Calculated properties

- Fe$_{8}$GaGe$_{2}$ (Immm, #71): r2SCAN formation enthalpy 0.0 eV/atom
- Sc$_{35}$GeN$_{31}$ (P4mm, #99): r2SCAN (remark: the magnetic order is undecided) largest atom-resolved magnetic moment 0.14 Bohr magnetons, magnetization 0.02 T, spin polarization ratio at the Fermi energy (absolute value) 25 %, energy advantage of parallel spin alignment over the best alternative arrangement 2 meV per magnetic atom